When WNb₃S₇Te (Pm, No. 6) (+2.4% isotropic strain within the (001) plane) is calculated with rev-vdW-DF2, the N(E) within ~0.4 eV of EF is 0.622 states/eV per atom, the ΔE vs. the undeformed cell is 15.00 meV/atom and the average in-plane stress (tensile positive) is 4.985 GPa.
We ran HSE on YLuSi₂ (Amm2, No. 38) (remark: doubtful: differences from other cells or methods may come from unequal k-meshes, smearings or other settings) and found that its N(E) within ~0.2 eV of EF is 0.403 states/eV per atom.